Calculated properties

rev-vdW-DF2 predicts that Al3B3N5P (space group Cm) has an effective mass of electrons of 0.68 m0.
r2SCAN+D3(BJ) gives SbAs5S3Se6 (space group Cm) (+1.5% uniaxial strain along [100]) an effective mass of electrons of 0.18 m0.
rVV10 predicts that C2H2N2Se (space group Pnma) has an effective mass of electrons of 1.36 m0.
rev-vdW-DF2 predicts that CS2 (space group Pnma) (remark: doubtful) has an effective mass of electrons of 1.65 m0.